Simulation summary

We ran DFT (r2SCAN) on a two-dimensional crystal of Nb2PdS6 (C2/m) (2-layer slab) and found that its calculated band gap is 0.0 eV.
We ran MS1 on InScYZn(110) surface (F-43m) (thickness t = 10.0 Å) and found that its calculated band gap is 0.0 eV.
We ran DFT-LDA on Fe3Ni7(110) surface (C2/m) (thickness t = 13.4 Å) and found that its calculated band gap is 0.0 eV.
When a two-dimensional crystal of HfSe5 (Cmcm) (2-layer slab) is calculated with SCAN, the calculated band gap is 0.0 eV.